Computed values

Task: estimate the DFT (r2SCAN) result for RbMgBi (P4/nmm, #129).
Answer: net spin moment 0.00 Bohr magnetons per atom

Task: estimate the DFT-PBEsol result for La3BC2N (Cmcm).
Answer: net spin moment 0.00 Bohr magnetons per atom